Simulation summary

harmonic transition-state theory on RPBE//rev-vdW-DF2 run on Ru(CH2CHCHCH2)* + O* → Ru(CH2CHCCH2)* + OH* step on the (10-15) surface of Ru finished: base-10 logarithm of the per-site forward rate constant in s⁻¹ at 200 °C and unit coverages = -9.3, base-10 logarithm of the per-site forward rate constant in s⁻¹ at 300 °C and unit coverages = -5.4, base-10 logarithm of the per-site forward rate constant in s⁻¹ at 400 °C and unit coverages = -2.6, log₁₀(k_−1/s⁻¹), reverse step, per site with θ = 1 for each reacting adsorbate, T = 300 °C = -0.6
r2SCAN run on a-InGaZnO4 (cooling rate 270 K/ps), O atom (bonded to 2 In and 2 Ga at 1.85 to 2.49 Å), defect-free quenched configuration #5 (remark: such values missed their lab check; a learned potential made the glass) finished: ¹⁷O QCC (C_Q) = 3.26 MHz, asymmetry η_Q of the quadrupole coupling tensor = 0.56
RPBE ΔSCF on r2SCAN+rVV10 geometries run on bare Ir(111) slab, C atom (bonded to H and 2 C, and to Ir of the surface; C-C 1.49 to 1.52 Å, C-surface Ir 2.19 Å) of intact adsorbed RuCp2, adsorbed at a surface density of 0.98 × 10¹⁴ per cm² (remark: not checked against measurements; partly dissociated, with a bond stretched by over 18%; at best metastable, as a reacted form is lower) finished: C 1s core-level shift (CLS) referenced to C with one H, 2 C and one Ru as neighbors in the free ruthenocene molecule, with the adsorbate-free substrate's work function added = -0.58 eV
r2SCAN+rVV10 run on substrate-free alpha-Al2O3 film (R-3c corundum) with (11-20) orientation and 6 layers of cations, indexing cell: 4.8 × 4.8 × 13.0 Å, adsorbates: none (remark: not checked against measurements) finished: cation sublattice layer spacing L1–L2 (L1 at the surface, both faces averaged) = 2.358 Å, cation sublattice layer spacing L2–L3 (L1 at the surface, both faces averaged) = 2.381 Å, cation sublattice layer spacing L3–L4 (L1 at the surface, both faces averaged) = 2.375 Å
r2SCAN+rVV10 run on dried a-SiO2 with strained, exposed Si sites and 1.4 free OH/nm², full inhibitor layer of butanethiol (bound by BuSH → C4H9S* + H*, opening a bond of the surface), 1.45 nm² slab cell, inhibitor loading 0.7 molecules/nm² (remark: one more molecule would fit; one patch of a glass that a learned potential made; sensitive to the site; the slab has a lower form) finished: surface coverage θ from the molecules' van der Waals radii = 0.27, largest gap diameter = 7.6 Å, ⟨z_top⟩ of the adsorbed molecules relative to the surface = 1.2 Å
transition-state theory on rev-vdW-DF2//r2SCAN+rVV10 run on TiN(111), with a full layer of O in the places of the next N, and H on one O in three, reaction O-H* + MoOF4 → O-MoF4(OH)*, 0.93 nm² cell, gas at 10 Pa (remark: this method missed its lab check on sticking probabilities; crowded by its periodic images; the adsorbed molecule is an ion) finished: log10[k(250 °C)/s⁻¹] for the adsorbed precursor state reacting = 9.4
rev-vdW-DF2//r2SCAN+rVV10 run on Cu(111) (clean surface), RuO4 adsorbed on a full inhibitor layer of methanesulfonic acid (bound by MeSO3H → CH3SO3* + ½ H2; 5.4 per nm²), 1.48 nm² surface unit cell (remark: not checked against measurements; the adsorbed precursor has a lower state, perhaps behind a barrier; the adsorbed precursor is ionized, so this holds only at about one per cell; the inhibitors move aside, over an unknown barrier; the reference layer relaxed to a lower form) finished: adsorption energy for molecular (undissociated) adsorption, negative if favourable = -0.60 eV
r2SCAN run on a C dangling bond (backed by three Si) with N in place of the C near the interface of Al2O3 on 4H-SiC(0001), 1.1 Å into the 4H-SiC from interface 2, the C face, (000-1), of 4H-SiC against Al2O3 (remark: one site in one model; shallow levels aren't counted) finished: lowest-energy charge state throughout the 4H-SiC gap = 0.00 e
r2SCAN+rVV10 run on single Sc atom on suspended monolayer h-BN with a six-atom nanopore (one ring missing), relaxed adsorbed position, 66 atoms per periodic cell of the sheet finished: highest occupied eigenvalue aligned to the electrostatic vacuum potential on the atom's side = -4.68 eV, lowest unoccupied molecular orbital (LUMO) energy with respect to the vacuum on the atom's side of the sheet = -3.11 eV
r2SCAN molecular dynamics run on Si in Fd-3m, cubic, Si primary knock-on atom (PKA), PKA coordinated by 4 Si, 144-atom supercell, 0 K, recoil direction [-0.04 -0.73 1], 35° from the direction to a bonded neighbor, impact parameter 0.6 Å with the Si atom 3.8 Å ahead finished: maximum kinetic energy of any atom other than the PKA at a recoil energy of 6.91 eV = 2.7 eV, maximum kinetic energy of any atom other than the PKA at a recoil energy of 8.29 eV = 2.5 eV, maximum kinetic energy of any atom other than the PKA at a recoil energy of 9.95 eV = 2.6 eV, maximum kinetic energy of any atom other than the PKA at a recoil energy of 11.9 eV = 3.0 eV, maximum kinetic energy of any atom other than the PKA at a recoil energy of 14.3 eV = 3.5 eV, maximum kinetic energy of any atom other than the PKA at a recoil energy of 17.2 eV = 3.9 eV
transition-state theory on r2SCAN+rVV10 run on Mo(110) (clean surface), reaction [C5H7O2]* + Mo(NtBu)2(NMe2)2 → NMe2* + [C5H7O2]Mo(NtBu)2(NMe2)* (Mo(NtBu)2(NMe2)2 = bis(tert-butylimido)bis(dimethylamido)molybdenum) at a full inhibitor layer of acetylacetone (enol) (bound by Hacac → C5H7O2* + ½ H2; 3.3 per nm²), less one molecule per cell,, 1.54 nm² supercell, gas pressure 10 Pa (remark: not checked against measurements; from a constrained structure, not a true saddle; with estimated vibrations) finished: log10(A / s⁻¹) for the reaction from the adsorbed state at 250 °C = 9.5, log10[k(250 °C)/s⁻¹] for the adsorbed precursor state reacting = -8.7
PBEsol on HSE06 geometries run on monoclinic HfO2 in P21/c, interstitial O next to interstitial O, charge -1, spin 1/2, about C1 symmetry, nucleus: O with 2 O at 2.01 to 2.27 Å and 3 Hf at 2.09 to 2.36 Å, part of the defect and with the most spin (remark: this charge is never the stable one) finished: ¹⁷O hyperfine coupling (A_xx + A_yy + A_zz)/3 = -37.2 MHz, anisotropic part b of the ¹⁷O hyperfine interaction (A∥ = a_iso + 2b) = -81.4 MHz, nuclear quadrupole coupling constant of ¹⁷O = -6.63 MHz, integrated spin magnetization in the atom's Voronoi volume = 0.506 electrons